{"compound": "PtAl2", "space_group": "Fm-3m", "system": "fluorite structure, uniaxial compression along [110], other stress components relaxed", "method": "PBEsol", "compressive load per unit instantaneous area at 0.8% axial shortening [GPa]": 0.93, "compressive load per unit instantaneous area at 2% axial shortening [GPa]": 2.05, "compressive load per unit instantaneous area at 4% axial shortening [GPa]": 3.10, "compressive load per unit instantaneous area at 5% axial shortening [GPa]": 3.38}
{"compound": "SiC", "space_group": "F-43m", "system": "under uniaxial compression along [100], all other stress components relaxed", "method": "RPBE", "compressive load per unit instantaneous area at 24% axial shortening [GPa]": 45.0, "compressive load per unit instantaneous area at 26% axial shortening [GPa]": 45.9, "compressive load per unit instantaneous area at 28% axial shortening [GPa]": 47.0, "compressive load per unit instantaneous area at 30% axial shortening [GPa]": 48.3}